Computed values

Compound & Symmetry & System & Theory & Remark & Result \\
\hline
Ag2Cu3 & - & (101) film, about 8 Å thick, with Ir for the outermost Ag & HSE12 & - & density of states within about 0.2 eV of the Fermi level 0.368 states/eV per atom \\
YAuSi (11$\bar{2}$0) & P$\bar{6}$m2, no. 187 & 10.7 Å film & MS1 & - & density of states within about 0.2 eV of the Fermi level 0.413 states/eV per atom \\
Zr$_2$CuZn$_6$ & - & slab cut parallel to the (0001) plane, about 11 Å thick (on the ordered crystal's own axes), with Mg for the outermost Zn & DFT (PBEsol) & - & density of states within about 0.2 eV of the Fermi level 0.875 states/eV per atom \\
WMoVSe$_6$ & Cm, no. 8 & - & DFT (r2SCAN) & - & density of states within about 0.2 eV of the Fermi level 0.115 states/eV per atom; spin polarisation near the Fermi level -53.30 %; largest spin moment on one atom 0.913 μB \\
LiTl & Pm-3m & (110) surface, 21.7 Å film & rev-vdW-DF2 & doubtful & density of states within about 0.2 eV of the Fermi level 0.324 states/eV per atom \\
Ti$_3$Ru & Cmcm, no. 63 & - & HSE12s & - & density of states within about 0.2 eV of the Fermi level 0.715 states/eV per atom \\
TiRh2Al & I4/mmm & (100) surface, 8.2 Å film & HISS & - & density of states within about 0.2 eV of the Fermi level 0.459 states/eV per atom \\
Sr$_2$ZnAl$_3$ (010) & Cm, no. 8 & 4.7 Å film & DFT (r2SCAN) & - & density of states within about 0.2 eV of the Fermi level 0.903 states/eV per atom \\
Pd$_2$Sn & P$\bar{6}$2m, no. 189 & - & DFT (r2SCAN) & doubtful & density of states within about 0.2 eV of the Fermi level 0.276 states/eV per atom \\
Ti4MoIr3 & I4/mmm & (100) surface, 8.8 Å film & r2SCAN+SOC & - & density of states within about 0.2 eV of the Fermi level 0.632 states/eV per atom \\
IrNiSi (001) & P4/nmm, no. 129 & 11.9 Å film & DFT-LDA & - & density of states within about 0.2 eV of the Fermi level 0.830 states/eV per atom \\
Mg3Ir2Ag & P4/mmm & (110) surface, 11.2 Å film & MS-PBEl & doubtful & density of states within about 0.2 eV of the Fermi level 0.451 states/eV per atom \\